1. Al(110)/NaInSe$_2$(10$\bar{1}$4) interface: r2SCAN+rVV10 (remark: this method failed a lab check: work of separation) work of separation 0.729 J/m^2
2. Rh(111)/LiNbO$_3$(11$\bar{2}$0): r2SCAN+rVV10 (remark: this method failed a lab check: a work of adhesion's change between two substrates) work of separation 1.27 J/m^2, adhesion work (no more than twice the surface energy of the metal) 1.27 J/m^2, Young's contact angle 122 °
3. Pnnm CrB4(001) on I-42d AgAlTe2(101): r2SCAN+rVV10 (remark: this method failed a lab check: work of separation) work of separation 1.32 J/m^2
4. NaCl(100)/Sr$_3$Ti$_2$O$_7$(001) interface: r2SCAN+rVV10 work of separation 0.906 J/m^2, shortest film–substrate distance 2.41 Å, interfacial dipole shift 1.32 eV
5. RbTbS$_2$(10$\bar{1}$4)/Si(110) interface, fit 2: r2SCAN+rVV10 work of separation 0.819 J/m^2, shortest film–substrate distance 2.25 Å, interfacial dipole shift -2.08 eV
6. NiMnSb(111)/Mg(0001) interface: r2SCAN+rVV10 work of separation 1.96 J/m^2, shortest film–substrate distance 2.69 Å, contact potential difference Φ(film) − Φ(substrate) -0.0782 eV
7. Sb$_2$Te$_3$(0001)/Bi$_2$Te$_3$(0001) interface: r2SCAN+rVV10 work of separation 0.326 J/m^2, shortest film–substrate distance 3.88 Å, interfacial dipole shift 0.0276 eV
8. Pm-3m ScPt3(110) on I-42d ZnSnP2(110): r2SCAN+rVV10 (remark: this method failed a lab check: work of separation) work of separation 3.53 J/m^2
9. YGe$_3$(001)/Ag(100) interface: r2SCAN+rVV10 work of separation 1.79 J/m^2, shortest film–substrate distance 2.53 Å, contact potential difference Φ(film) − Φ(substrate) -0.263 eV
10. Fm-3m Cu(111) on P-3m1 Nd2O2S(0001): r2SCAN+rVV10 (remark: this method failed a lab check: work of separation) work of separation 1.07 J/m^2
11. Al(111)/Na$_2$Se(111) interface: r2SCAN+rVV10 (remark: this method failed a lab check: work of separation) work of separation 0.372 J/m^2
12. NbRh$_3$(100)/As$_2$Te$_3$(001) interface: r2SCAN+rVV10 (remark: this method failed a lab check: work of separation) work of separation 3.20 J/m^2
13. TiN(100)/cubic ZrO$_2$(110) interface, fit 2: r2SCAN+rVV10 (remark: this method failed a lab check: work of separation) work of separation 1.53 J/m^2
14. Pmn21 Cu2CdSiS4(110) on P63mc ZnO(10-10): r2SCAN+rVV10 work of separation 0.657 J/m^2, shortest film–substrate distance 1.85 Å, interfacial dipole shift -0.194 eV
15. Co(0001) on HfO2(210) (polar orthorhombic hafnia structure): r2SCAN+rVV10 (remark: this method failed a lab check: a work of adhesion's change between two substrates) work of separation 1.42 J/m^2, adhesion work (no more than twice the surface energy of the metal) 1.42 J/m^2, Young's contact angle 116 °
16. GaAs(110)/LaP(100) interface: r2SCAN+rVV10 work of separation 0.632 J/m^2, shortest film–substrate distance 2.38 Å, interfacial dipole shift 0.785 eV
17. Ni$_3$Se$_2$(10$\bar{1}$1)/Cu$_3$Al(001) interface, fit 2: r2SCAN+rVV10 work of separation 1.55 J/m^2, shortest film–substrate distance 2.31 Å, contact potential difference Φ(film) − Φ(substrate) -0.185 eV
18. TiAl$_3$(101)/B(11$\bar{2}$0) interface: r2SCAN+rVV10 (remark: this method failed a lab check: work of separation) work of separation 3.44 J/m^2
19. BiFeO$_3$(11$\bar{2}$0)/SiGe(110) interface: r2SCAN+rVV10 work of separation 2.63 J/m^2, shortest film–substrate distance 1.66 Å, interfacial dipole shift -0.538 eV
20. Zn$_2$PN$_3$(100)/KDyS$_2$(10$\bar{1}$4) interface: r2SCAN+rVV10 work of separation 0.919 J/m^2, shortest film–substrate distance 2.35 Å, interfacial dipole shift 0.707 eV
21. Pd(111)/Mo$_2$C(110): r2SCAN+rVV10 work of separation 4.18 J/m^2, adhesion work (no more than twice the surface energy of the metal) 3.78 J/m^2, Young's contact angle 0 °, interlayer distance at the interface 1.79 Å
22. PbTe(100)/SrO$_2$(001) interface: r2SCAN+rVV10 work of separation 0.401 J/m^2, shortest film–substrate distance 3.05 Å, interfacial dipole shift 0.322 eV
23. I4/mcm Zr2Si(101) on P63/mmc Ti2AlN(0001): r2SCAN+rVV10 work of separation 3.71 J/m^2, shortest film–substrate distance 2.56 Å, contact potential difference Φ(film) − Φ(substrate) -1.61 eV
24. Fm-3m ZrN(100) on Pca21 HfO2(100): r2SCAN+rVV10 (remark: this method failed a lab check: work of separation) work of separation 1.99 J/m^2
25. HfW$_2$(110)/ScPtSb(110) interface: r2SCAN+rVV10 (remark: this method failed a lab check: work of separation) work of separation 3.34 J/m^2
26. Pnnm PtO2(100) on P-4m2 Ga2AsP(112) [zincblende (110)]: r2SCAN+rVV10 work of separation 2.59 J/m^2, shortest film–substrate distance 1.83 Å, interfacial dipole shift 2.07 eV
27. Mn$_2$Au(001)/SrO(100) interface: r2SCAN+rVV10 (remark: this method failed a lab check: work of separation) work of separation 0.792 J/m^2
28. P4/mcc NbTe4(100) on Pm-3m AuZn(100), fit 2: r2SCAN+rVV10 work of separation 0.975 J/m^2, shortest film–substrate distance 2.59 Å, contact potential difference Φ(film) − Φ(substrate) 0.442 eV
29. Pnma PtSi(011) on Pm-3m YPt3(100): r2SCAN+rVV10 work of separation 3.90 J/m^2, shortest film–substrate distance 2.28 Å, contact potential difference Φ(film) − Φ(substrate) -0.324 eV
30. SrO(100)/AlN(10$\bar{1}$0) interface, fit 2: r2SCAN+rVV10 work of separation 1.35 J/m^2, shortest film–substrate distance 1.85 Å, interfacial dipole shift -2.91 eV
31. P63/mmc Be(0001) on P63/mmc Lu(0001): r2SCAN+rVV10 work of separation 3.39 J/m^2, shortest film–substrate distance 2.61 Å, contact potential difference Φ(film) − Φ(substrate) 1.88 eV
32. CdTe(110)/Li$_2$AgSb(110) interface: r2SCAN+rVV10 work of separation 0.955 J/m^2, shortest film–substrate distance 2.79 Å, interfacial dipole shift -0.0849 eV